DFT results

Q: What does DFT-r2SCAN give for a substitutional Na impurity at the Zn site (NaZn) in zincite (ZnO) (energetically preferred configuration in each charge state) (remark: not checked against measurements)?
A: The lowest principal value of the elastic dipole (positive if it expands the crystal) (charge -1, Fermi level at the valence band top) is 3.7 eV, the middle principal value of the elastic dipole (positive if it expands the crystal) (charge -1, Fermi level at the valence band top) is 3.9 eV and the highest principal value of the elastic dipole (positive if it expands the crystal) (charge -1, Fermi level at the valence band top) is 3.9 eV.

Task: estimate the ωB97X-D3(BJ) result for the transition state of the gas-phase abstraction Ru(PhEt)(chd) + OH → Ru(cyclo[CH2CHCHCHCHCH])(PhEt) + H2O (doublet path; PhEt: ethylbenzene, chd: 1,3-cyclohexadiene).
Answer: C-H distance (breaking bond) 1.38 Å, C-H Mayer bond order (breaking bond) 0.50, O-H distance (forming bond) 1.21 Å and O-H Mayer bond order (forming bond) 0.47

Q: What does HSE06-D3//r²SCAN+rVV10 give for AlMe3 adsorbed on α-quartz SiO2(10-10) with 7.6 vicinal silanols per nm² (coverage 0.76 per nm², intact) (remark: the same calculation in r2SCAN+rVV10 missed its lab check; counts from the monomer, though the vapour can be largely dimers)?
A: The adsorption energy (negative if bound) is -1.15 eV.

Q: What does LAK + Boltzmann transport with a constant mean free path give for Pd2Tl (space group Pnma) (r2SCAN-optimized geometry with lattice parameters b < a < c) (remark: the same calculation in r2SCAN missed its lab check; so anisotropic that a polycrystal's value can lie far from the mean)?
A: The apparent carrier density from the size of the mean Hall coefficient at 295 K is 7.19 ×10²² cm⁻³ and the Hall mobility at 295 K per nm of mean free path is 0.591 cm²/(V s).

Q: What does PBEsol ΔSCF on r²SCAN geometries give for As on Si's site next to interstitial F in diamond cubic Si (space group Fd-3m) (charge 0, atom: F with 1 Si at 1.78 Å, part of the defect) (remark: such values missed their lab check, which had only other elements; one k-point can split like atoms by about 0.3 eV)?
A: The core-level F 1s binding-energy shift (relative to interstitial F at charge +1) is -3.35 eV.

Task: estimate the rev-vdW-DF2 result for D011 NiAl3.
Answer: highest phonon frequency, without LO-TO splitting 401 cm-1, zero-point energy 0.043 eV/atom and vibrational entropy at 298 K per mole of formula units 101.3 J/(mol K)

Q: What does HISS give for V_O near the Al2O3/4H-SiC(0001) interface (0.8 Å into the amorphous Al2O3 from interface 1, the Si face, (0001), of 4H-SiC against Al2O3, at a site bonded to 1 Al + 1 Si) (remark: one site in one model; includes a wider rearrangement of the stack; a lower structure may be missing; the same calculation in HSE06 missed its lab check)?
A: The effective correlation energy U (charge +1) is -0.17 eV.

Task: estimate the rev-vdW-DF2 result for L10 PtZn.
Answer: shortest Pt-Pt distance 2.866 Å, shortest Pt-Zn distance 2.679 Å and shortest Zn-Zn distance 2.866 Å

Task: estimate the rev-vdW-DF2 result for SiN(C(CH3)(NCH3))(CH3)* + H* formation from SiHN(C(CH3)(NCH3))(CH3)* on a (111)-oriented Ir surface (remark: this method missed its lab check).
Answer: activation barrier from the adsorbed reactant 0.76 eV

Task: estimate the HISS result for an interstitial O2 molecule in amorphous In-Zn oxide (In:Zn = 5:1) (at a site beside a void where it rests at charge 0 as a triplet O2 molecule, with O bonded to In at 2.37 Å, In at 2.44 Å, and O bonded to no metal) (remark: a learned potential made the glass; not checked against measurements, and a related check on crystals missed; one site in one model).
Answer: transition level below conduction band (0/-2) 0.49 eV

Task: estimate the r²SCAN-D4//ωB97X-D3(BJ) result for the gas-phase abstraction Ni(tmeda)Cl2 + SiH3 → Ni(tmeda)Cl + SiH3Cl (tmeda: tetramethylethylenediamine) (remark: the same calculation in ωB97M-V missed its lab check on transition metals' reaction enthalpies).
Answer: reaction enthalpy at 298 K -78.6 kJ/mol

Task: estimate the r²SCAN-D4//ωB97X-D3(BJ) result for the gas-phase ion-pair dissociation e⁻ + AlFBr → AlBr⁺ + F⁻ + e⁻ (remark: not checked against measurements).
Answer: thermochemical threshold energy at 0 K 10.44 eV

Q: What does optB88-vdW//rev-vdW-DF2 give for the elementary step CH2NH* + * → CH2N* + H* on NiSi2(111) with Si termination (remark: the same calculation in rev-vdW-DF2 missed its lab check)?
A: The activation barrier from the adsorbed reactant is 1.13 eV and the energy of the transition state relative to the gas-phase reactant is -0.32 eV.

Q: What does LAK on r²SCAN geometries give for an In atom (bonded to 5 O at 2.06 to 2.32 Å) in low-density non-crystalline InGaZnO4 (mass density 5.53 g/cm³) (melt-quench model no. 5, without defects) (remark: such values missed their lab check, which had only other elements; a learned potential made the glass)?
A: The quadrupole coupling C_Q of ¹¹⁵In is 231 MHz.

Q: What does HSE06-D3(BJ)//r²SCAN+rVV10 give for the reaction (O)2Hf(C5H5)(NMe2)* + H2O → (O)2Hf(C5H5)(OH)* + HNMe2 (co-reactant's ligand exchange; following O-H* + HfCp(NMe2)3 → O-Hf(C5H5)(NMe2)2* + HNMe2 and then O-H* + O-Hf(C5H5)(NMe2)2* → (O)2Hf(C5H5)(NMe2)* + HNMe2; the grafted Hf is bonded to three O of the surface) on hydroxylated monoclinic-phase HfO2 (-111), OH site density 2.3 per nm² terminal plus 2.3 per nm² bridging (surface cell area 1.31 nm²) (remark: not checked against measurements)?
A: The adsorption energy before reaction (negative if bound) is -1.21 eV, the reaction energy (from the separated reactants to the separated products) is -0.52 eV, the reaction energy (from the separated reactants to the separated products, at the best site found) is -0.63 eV, the reaction energy (from the separated reactants to the adsorbed products, before desorption) is -1.80 eV and the desorption energy of the gaseous product is 1.27 eV.

Q: What does r²SCAN+rVV10 give for a freestanding (001)-oriented film of SnO2 in the α-PbO2 structure (Pbcn, 4 cation layers thick) (hkl relative to a 4.7 Å × 5.7 Å × 5.2 Å cell, unpassivated) (remark: not checked against measurements; it may have no barrier to the lower form; only metastable)?
A: The polar displacement of the cations relative to the anions in the film's middle (in-plane magnitude) is 0.033 Å and the polar displacement of the cations relative to the anions in the film's middle (out-of-plane magnitude) is 0.001 Å.

Q: What does HSE06 on r²SCAN+rVV10 geometries give for Pca2₁ Hf0.5Zr0.5O2 with 6.25% Te on the cation sites (stress-free, one Hf15Zr15Te2O64 SQS, homogeneous ferroelectric reversal, oxygen shifting across the cation planes via the Pbcm phase)?
A: The calculated band gap (at the transition state) is 4.6 eV.

Task: estimate the detailed balance with unit sticking on optB88-vdW//rev-vdW-DF2 result for SiH2F2/C54-TiSi2(111) (Si-terminated) (remark: the same calculation in rev-vdW-DF2 missed its lab check on binding energies; some starts fell apart, so it may be short-lived).
Answer: log10 of the desorption rate constant in s⁻¹ (200 °C) 12.7, log10 of the desorption rate constant in s⁻¹ (300 °C) 13.2 and log10 of the desorption rate constant in s⁻¹ (400 °C) 13.5

Q: What does DFT-r2SCAN give for GaAs (F-43m) with Zn on 1.56% of the Ga sites (3.4×10²⁰ cm⁻³) (periodic array of neutral dopants, at the undoped r2SCAN lattice, no spin-orbit coupling) (remark: the same calculation in HSE06 missed its lab check)?
A: The calculated change in the band gap on doping (between the host-like band edges) is -0.017 eV.

Task: estimate the B2GP-PLYP-D3(BJ)//ωB97X-D3(BJ) result for the gas-phase EI fragmentation pathway SnFI3 + e⁻ → SnFI2 + I⁺ + 2e⁻ (remark: not checked against measurements).
Answer: thermochemical threshold energy at 0 K 12.61 eV

Task: estimate the transition-state theory on ωB97M-V//r²SCAN+rVV10 result for the reaction O-H* + AlMe2(OiPr) → O-AlMe2* + iPrOH (AlMe2(OiPr) = isopropoxodimethylaluminium) at a full inhibitor layer of bis(dimethylamino)dimethylsilane (bound by SiMe2(NMe2)2 + H* → SiC4H12N* + C2H7N; 1.8 per nm²) on amorphous Al2O3 with 7.2 OH per nm² (1.11 nm² cell, gas at 10 Pa) (remark: not checked against measurements; one patch of a glass that a learned potential made; the slab has a lower form; with estimated vibrations).
Answer: log10 of the rate constant of the reaction from the adsorbed state in s⁻¹ (250 °C) 0.0

Task: estimate the DFT-r2SCAN result for ZnO (P63mc) with F on 1.39% of the O sites (5.9×10²⁰ cm⁻³) (periodic array of neutral dopants, at the undoped r2SCAN lattice, no spin-orbit coupling) (remark: the same calculation in HSE06 missed its lab check).
Answer: calculated change in the band gap on doping (between the host-like band edges) -0.027 eV

Task: estimate the harmonic transition-state theory on RPBE//rev-vdW-DF2 result for the elementary step CH2OH* + * → HCHO* + H* on Mo5Si3(110) with Si termination.
Answer: log10 of the forward rate constant in s⁻¹ (200 °C) 7.5, log10 of the forward rate constant in s⁻¹ (300 °C) 8.4, log10 of the forward rate constant in s⁻¹ (400 °C) 9.1 and log10 of the backward rate constant in s⁻¹ (300 °C, per site at unit coverages) 1.1

Q: What does DD-r²SCAN give for a substitutional Zr impurity at the Al site (ZrAl) in wurtzite AlN (energetically preferred configuration in each charge state) (remark: not checked against measurements)?
A: The lowest principal value of the elastic dipole (positive if it expands the crystal) (charge +1, Fermi level at the valence band top) is 10.4 eV, the middle principal value of the elastic dipole (positive if it expands the crystal) (charge +1, Fermi level at the valence band top) is 10.4 eV and the highest principal value of the elastic dipole (positive if it expands the crystal) (charge +1, Fermi level at the valence band top) is 13.7 eV.